Within r2SCAN+rVV10, the (110) face of simple cubic elemental bismuth in No. 221 (terminated by half a layer of Bi over Bi) is found to have an outward relaxation of surface Bi atoms relative to the slab center of -0.07 Å. The (10-1) surface of Bi2InCrO6 in P21/c (ending in O over O) was studied in r2SCAN+U, where its outward relaxation of surface O atoms relative to the slab center equals -0.29 Å. The (0001) face of BaPdSb in No. 187 (terminated by half a layer of Ba over PdSb) was studied in r2SCAN+rVV10, where its outward relaxation of surface Ba atoms relative to the slab center equals -0.45 Å. The (100) surface of DyMoB4 in Pbam (ending in B (out of DyMoB) over B, DyMoB (out of DyMoB2) and B) was studied in r2SCAN, where its outward relaxation of surface B atoms relative to the slab center equals -0.28 Å. The (0001) face of Ti4SnS8 in No. 166 (terminated by half a layer of Sn over 4 S) was studied in r2SCAN, where its outward relaxation of surface Sn atoms relative to the slab center equals -0.35 Å. Within r2SCAN, the (100) face of TiTaGe2Sb2 in No. 99 (terminated by half a layer of TiGeSb over TaGeSb) is found to have an outward relaxation of surface Ti atoms relative to the slab center of -0.21 Å, an outward relaxation of surface Sb atoms relative to the slab center of 0.00 Å and an outward relaxation of surface Ge atoms relative to the slab center of 0.00 Å. Within r2SCAN, the (001) surface of delta′-Ti2N in I41/amd (ending in Ti over N) is found to have an outward relaxation of surface Ti atoms relative to the slab center of -0.25 Å. The (110) surface of TiAu2 in I4/mmm (ending in TiAu2 over TiAu2) was studied in r2SCAN, where its outward relaxation of surface Au atoms relative to the slab center equals 0.07 Å and its outward relaxation of surface Ti atoms relative to the slab center equals -0.10 Å. The (010) face of YNi2Si in No. 62 (terminated by Ni over YSi) was studied in r2SCAN, where its outward relaxation of surface Ni atoms relative to the slab center equals -0.21 Å. The (001) surface of CaS3O10 in P21/c (ending in O (out of 3 O) over O, S, O, 2 O (out of 3 O), SO, O, O, CaO2, 2 S, CaO2, O, O, SO, 3 O, O, S, O, O, S, O, 3 O, SO and 2 O) was studied in r2SCAN, where its outward relaxation of surface O atoms relative to the slab center equals 0.06 Å. The (0001) face of SrBiTaO6 in No. 163 (terminated by half a layer of Sr over 3 O) was studied in r2SCAN, where its outward relaxation of surface Sr atoms relative to the slab center equals -0.55 Å. The (001) face of Ba2IrO5 in No. 62 (terminated by Ba over O) was studied in r2SCAN, where its outward relaxation of surface Ba atoms relative to the slab center equals -0.16 Å. The (001) face of tetragonal Zr2Cu (terminated by Zr over Cu) was studied in r2SCAN, where its outward relaxation of surface Zr atoms relative to the slab center equals -0.10 Å. Within r2SCAN+rVV10, the (001) face of In2SbP in No. 122 (terminated by half a layer of In over SbP) is found to have an outward relaxation of surface In atoms relative to the slab center of -1.24 Å. Within r2SCAN, the (10-10) surface of Zr5Al4 in P63/mcm (ending in Al over Zr) is found to have an outward relaxation of surface Al atoms relative to the slab center of -0.06 Å. Within r2SCAN, the (11-20) face of YRu3B2 in No. 191 (terminated by half a layer of Ru over YRuB2) is found to have an outward relaxation of surface Ru atoms relative to the slab center of -0.03 Å. The (11-20) surface of GaF3 in R-3c (ending in 2 F over F) was studied in r2SCAN, where its outward relaxation of surface F atoms relative to the slab center equals 0.37 Å. Within r2SCAN+U, the (20-1) surface of double perovskite Sr2NiTeO6 in C2/m (ending in half a plane of Ni over SrO2) is found to have an outward relaxation of surface Ni atoms relative to the slab center of -0.58 Å. The (101) face of B19 MoRh (terminated by Mo over Rh) was studied in r2SCAN, where its outward relaxation of surface Mo atoms relative to the slab center equals -0.27 Å. Within r2SCAN, the (0001) surface of MgIrF6 in R-3 (ending in half a plane of Mg over 3 F) is found to have an outward relaxation of surface Mg atoms relative to the slab center of -2.12 Å. The (11-20) face of Bi6IrO12 in No. 148 (terminated by Bi over O and BiO) was studied in r2SCAN, where its outward relaxation of surface Bi atoms relative to the slab center equals -0.16 Å. The (110) face of strontium pyrotantalate in No. 63 (terminated by SrO over O) was studied in r2SCAN, where its outward relaxation of surface Sr atoms relative to the slab center equals -0.17 Å and its outward relaxation of surface O atoms relative to the slab center equals -0.01 Å. The (201) surface of Sr3GaP3 in Cmce (ending in Sr over P, P, Sr and Ga) was studied in r2SCAN+rVV10, where its outward relaxation of surface Sr atoms relative to the slab center equals -0.15 Å. The (210) surface of Cd4BeSe5 in I-4 (ending in Se over Cd4BeSe3) was studied in r2SCAN+rVV10, where its outward relaxation of surface Se atoms relative to the slab center equals 0.11 Å. Within r2SCAN, the (100) surface of Ag3PS4 in Pmn21 (ending in AgS over AgPS2) is found to have an outward relaxation of surface S atoms relative to the slab center of 0.05 Å and an outward relaxation of surface Ag atoms relative to the slab center of -0.53 Å. The (112) face of CaZn2Al2 in No. 139 (terminated by Zn over CaAl2) was studied in r2SCAN, where its outward relaxation of surface Zn atoms relative to the slab center equals -0.16 Å. The (001) face of Nb2P5 in No. 62 (terminated by P over P, 2 Nb and P) was studied in r2SCAN, where its outward relaxation of surface P atoms relative to the slab center equals -0.15 Å. The (001) face of MnSb2F12 in No. 2 (terminated by F over F, F and Sb) was studied in r2SCAN+U+rVV10, where its outward relaxation of surface F atoms relative to the slab center equals 0.01 Å. Within r2SCAN, the (100) face of Ba5Ti2N6 in No. 2 (terminated by Ba over Ba) is found to have an outward relaxation of surface Ba atoms relative to the slab center of -0.24 Å. The (10-1) face of Ca4GeN4 in No. 14 (terminated by Ge over N) was studied in r2SCAN, where its outward relaxation of surface Ge atoms relative to the slab center equals -0.36 Å. The (0001) surface of NiCuSb2 in P-3m1 (ending in half a plane of Cu over Sb) was studied in r2SCAN, where its outward relaxation of surface Cu atoms relative to the slab center equals -0.29 Å. Within r2SCAN+U, the (100) face of NiSn(SO4)2 in No. 12 (terminated by half a layer of O over O) is found to have an outward relaxation of surface O atoms relative to the slab center of 0.05 Å.